crystal	space group	system	method	remark	result	measured
wurtzite-derived magnesium germanium nitride	-	under biaxial strain of -3% in the (001) plane	PBE+D3(BJ)	-	energy relative to the unstrained structure 22.90 meV atom⁻¹; average in-plane normal stress (+ tensile, − compressive) -10.69 GPa	-
Rb4TiPtBr12	P-3m1, no. 164	under biaxial strain of +1.6% in the (0001) plane	HSE06	-	computed smallest direct gap 2.515 eV	-
Al2PSb	P-4m2, no. 115	uniaxial strain ε = -2.4% along [100]	r2SCAN+SOC	-	computed smallest direct gap 0.701 eV	-
Zr4SiGe3	Pmm2, no. 25	-	PBEsol	-	volume 20.6 Å³ per atom	-
Sr5NiV4O14	P1, no. 1	-	PBE+U	-	max. atomic spin moment ms 1.810 μB	-
Ge4SSe2Te	Pm, no. 6	under biaxial strain of +0.5% in the (001) plane	rev-vdW-DF2	-	volume 24.3 Å³ per atom	-
NbWCr2N2	P4/nmm	P4/nmm order with 0% unlike pairs	r2SCAN	doubtful: it includes the strain energy of another functional's geometry	energy per atom referenced to the P4/nmm-ordered phase with 50% unlike pairs 0.590 meV atom⁻¹	-
NaAg4Cl5	C2/m, no. 12	-	GFN1-xTB (tight binding)	-	B0 38 GPa	-
Hf3ZrO8	Amm2, no. 38	under biaxial strain of +1.5% in the (010) plane	PBEsol	-	volume 11.1 Å³ per atom	-
HfWO4	Pc, no. 7	-	MACE-MPA-0 (machine-learned potential)	-	volume 11.7 Å³ per atom	-
yttrium trihydride	Fm-3m, no. 225	under biaxial strain of +1.2% in the (001) plane	AM05	-	average DOS within approximately ±0.2 eV of the Fermi level 0.088 states/eV per atom; energy relative to the unstrained structure -0.134 meV atom⁻¹; average in-plane normal stress (+ tensile, − compressive) 0.241 GPa	-
VZrS2Te2	P-6m2, no. 187	-	LDA	-	magnetization M 0.00 μB/atom	-
InGaAl2N4	P3m1	-	PBE	-	average electron effective mass 0.19 m0	-
Pb3HfNb2O9	Cmmm, no. 65	under biaxial strain of -1% in the (100) plane	LDA	-	volume 13.0 Å³ per atom	-
SbVC2	-	isolated sheet	PBE	-	a-axis length 3.298 Å; mean nearest-neighbor separation 2.010 Å; vertical distance between the top and bottom atoms 3.418 Å; shortest V–X distance (X in the first shell) 1.939 Å; maximum distance from V to its first-shell neighbors 1.977 Å	-
cadmium indium telluride	Ama2, no. 40	-	RPBE	doubtful: it includes the strain energy of another functional's geometry	total-energy difference E − E(ordered I-4) 10.58 meV atom⁻¹	-
PbAl2SnO6	P-3m1, no. 164	at the lattice parameters of PbAl2GeO6	LDA	-	computed E_gap 0.00 eV	-
RuFe6	C2/m, no. 12	-	PBE	doubtful: it includes the strain energy of another functional's geometry	E_f 0.08 eV per atom	-
Cd2SeTe	P3m1, no. 156	-	PET-OMat-S (machine-learned potential)	-	GH 13.72 GPa; Young's modulus (Voigt–Reuss–Hill average) 36.79 GPa; c11 58.18 GPa; c12 31.65 GPa; c13 25.74 GPa; c33 65.31 GPa	-
Cu3Au-type VPt3	-	-	LDA	-	computed E_gap 0.00 eV	-
Fe4C2AsCl	P-6m2, no. 187	-	LAK	-	average DOS within approximately ±0.2 eV of the Fermi level 0.514 states/eV per atom; spin polarization near the Fermi level -17.95 %; max. atomic spin moment ms 2.691 μB	-
In3GaAl2N6	Cm, no. 8	-	MACE-MPA-0 (machine-learned potential)	-	GH 68.53 GPa; Young's modulus (Voigt–Reuss–Hill average) 175.6 GPa; ν (Hill average) 0.281; HV (empirical estimate) 10.35 GPa; longitudinal sound speed in the polycrystalline material 6.266 km/s; aggregate shear-wave velocity VS 3.457 km/s	-
In2Ga3YN6	P3m1, no. 156	under biaxial strain of -1.5% in the (0001) plane	PBEsol	-	a-axis length 3.343 Å; lattice constant c 16.75 Å; density ρ 6.270 g/cm3; mean nearest-neighbor separation 1.994 Å; shortest Y–X distance (X in the first shell) 2.139 Å; maximum distance from Y to its first-shell neighbors 2.286 Å	-
table salt	-	uniaxial strain ε = +3% along [111]	GW (G0W0 from PBE)	-	computed smallest direct gap 8.001 eV	unstrained NaCl (Fm-3m): band gap 8.7 eV (single crystal, direct)